Crystal & Symmetry & Case & Theory & Atomic volume [A^3/atom] \\
\hline
PtMg3O5 & P-1, No. 2 & ISPIN = 1 & r2SCAN & 10.7 \\
LaAu3O6 & Pmmn & - & r2SCAN & 15.3 \\